First-principles data

When PbSO3 (space group Pnma) is calculated with DFT-r2SCAN, the net magnetic moment μ is 0.00 Bohr magnetons per atom.

When the (100) facet of Pb2CdTeO6 (space group P2_1/c, no. 14) is calculated with DFT-r2SCAN (remark: about 0.5 eV less on a face of like energy), the ionization potential (semilocal DFT) is 5.98 eV and the electron affinity (semilocal DFT) is 3.47 eV.

When K2SrSnTe4 (space group P21212) is calculated with r2SCAN+rVV10, the formation energy per atom is -1.12 eV per atom.

We ran a learned potential, on slabs that it relaxed and DFT didn't on Bi5Ru2O12 (space group C2/m, no. 12) (face: (0 0 1)) and found that its average surface energy of the equilibrium crystal shape from slabs relaxed with a machine-learned potential rather than DFT is 0.60 J/m2, its Wulff area fraction of the main facet family from slabs relaxed with a machine-learning potential but not with DFT is 18 %, its equilibrium crystal shape (ECS) flatness (slabs relaxed by ML potential, not DFT) is 1.44, its elongation of the Wulff construction from slabs optimized with a machine learning interatomic potential but not with DFT is 1.08, its sphericity Ψ of the Wulff construction from slabs optimized with a machine-learned interatomic potential and not with DFT is 0.92 and its Wulff area fraction of {001} from slabs relaxed with a machine-learned potential and not with DFT is 15 %.